First-principles data

PBEsol gives ilmenite-type MnGeO3 (space group R-3) (+2% uniaxial strain along [0001], other dimensions held) (remark: doubtful) a hole mass (harmonic mean over directions) of 2.400 m_e.